Task: estimate the rev-vdW-DF2 result for BH3* on Mo(321) at an acac precoverage of 1.8 nm⁻² (1.67 nm² cell, acac: acetylacetonate) (remark: this method missed its lab check on clean surfaces; the layer has a lower arrangement that the search missed; the clean surface's cell may differ in width).
Answer: adsorption energy relative to that on the clean surface (positive = destabilized) -0.14 eV